crystal & space group & system & method & remark & mean distance to the nearest neighbour [Å] & distance between the film's outermost nuclei [Å] & shortest distance between two atoms [Å] \\
\hline
NaFeGe$_{2}$O$_{6}$ pyroxene(110) surface & - & 13.1 Å slab & DFT-HSE06 & not the ground state & 1.815 & 12.85 & 1.720 \\
calcium nickel antimonide (CaNiSb$_{2}$) & P4/nmm & (100) surface, 10.8 Å slab & DFT-r2SCAN & - & 2.750 & 9.189 & 2.414 \\
Y$_{3}$Rh intermetallic & Pnma & (100) surface, 3.5 Å slab & DFT-r2SCAN & - & 2.634 & 3.257 & 2.478 \\
Ru(11-20) surface & R-3m & 4.0 Å slab & DFT-r2SCAN & - & 2.481 & 2.463 & 2.402 \\